Calculated properties

SevenNet-l3i5 (machine-learned potential) gives Mo2Co5Ni (space group Amm2) a bulk modulus B of 245 GPa.
sX-LDA gives CaVO2 (space group C2/m) a net spin moment of 0.00 μB per atom.
r2SCAN+rVV10 gives C4HN5 (space group P21/c) a reciprocal of the direction-averaged inverse hole effective mass of 5.160 mₑ.
PET-OMAD-S (machine-learned potential) gives Sc4Bi3Se (space group Cmmm) (at 3 GPa) an average volume per atom of 23.5 Å³ per atom.
PET-OMat-S (machine-learned potential) predicts that CsLaCdSe3 (space group Cmcm) has a bulk modulus B of 19 GPa.
PBEsol predicts that BeCu2PbSe4 (space group I-42m) has a formation enthalpy of -0.32 eV per atom.
PBEsol gives Sn3As2Se6 (space group P-3) a calculated band gap Eg of 0.00 eV.
PBEsol gives KInBr3 (space group R3) a bulk modulus B of 17 GPa.